Compound; Symmetry; System; Method; Remark; E_f [eV/atom]; expt.
Cs2NiCl5; I4mm; -; HSE06; -; -1.50; -
In2Al5As6Sb; R3m; -; r²SCAN; -; -0.47; -
Mg2SnO4; Pbam; -; LDA; doubtful: it includes the strain energy of another functional's geometry; -2.59; -
LaAuO; R-3m; -; r2SCAN+D3(BJ)-ATM; -; -2.34; -
Cd3ZnHg2O6; C2/m; -; PBEsol; -; -0.83; -
ordered Mg0.25Zn0.25Hg0.5S0.25Te0.75; Amm2; -; PBEsol; -; -0.35; -
ordered Ba0.25Ca0.75O; Pm-3m; -; r2SCAN+rVV10; doubtful: it includes the strain energy of another functional's geometry; -3.02; -
Ti2ZnSn; I4/mmm; -; r²SCAN; -; -0.33; -
Ti2Co3Cu3; Fmmm; -; HSE06; -; 0.12; -
CdPtSi; Pnma; -; HSE06; doubtful: it includes the strain energy of another functional's geometry; -0.45; -
TiAsS4; P2/m; two-dimensional (2D) nanosheet, thickness 1 layer; r2SCAN+D3(BJ); -; -0.72; -
cadmium telluride; Pbca; -; LDA; doubtful: it includes the strain energy of another functional's geometry; -0.29; CdTe (β, F-43m): formation enthalpy = -100 kJ/mol
Hf3Zr2TaN6; P3m1; -; WC; doubtful: it includes the strain energy of another functional's geometry; -1.75; -
Li2SOH2; Pmn21; -; r²SCAN; -; -1.26; -
BaIrGe; P4/nmm; -; MACE-MPA-0 (machine-learned potential); -; -0.58; -
Ag9Cu; Pmmm; -; PBEsol; -; 0.03; -
Sb6Se4S2Te3; P-1; -; r2SCAN-L; doubtful: it includes the strain energy of another functional's geometry; -0.16; -
PdTl2; I4/mcm; -; r²SCAN; -; -0.17; -
Ba3Ta4O12; Im-3m; -; PBEsol; -; -3.04; -
Hf2VS6; R-3; -; rVV10; -; -1.40; -
MgLa2Y; I-4m2; -; r2SCAN+rVV10; doubtful: it includes the strain energy of another functional's geometry; 0.01; -
CdZnSn2As4; I-4; -; HSE06; doubtful: it includes the strain energy of another functional's geometry; -0.23; -
IrNi; I41/amd; -; HSE06; doubtful: it includes the strain energy of another functional's geometry; 0.07; -
SrNiGa3; I4mm; -; MS0; doubtful: it includes the strain energy of another functional's geometry; -0.45; -
WPtNi2; I-4m2; -; MACE-MPA-0 (machine-learned potential); -; -0.20; -
Sc3CuZn3Si2; P-62m; -; r²SCAN; -; -0.64; -
AgBi2S3F; P21/m; -; r²SCAN; -; -0.75; -
ordered Hf0.5Zr0.5N; P-6m2; -; r²SCAN; -; -1.88; -
SrNiSn3; I4mm; -; PBEsol; -; -0.50; -
Ta5V3Mo4Os4; P-43m; -; SevenNet-l3i5 (machine-learned potential); -; -0.38; -
Ta2RuPt; C2/m; -; HSE06; doubtful: it includes the strain energy of another functional's geometry; -0.58; -
Mg2Sc3Cu; P4/mmm; -; r²SCAN; -; -0.12; -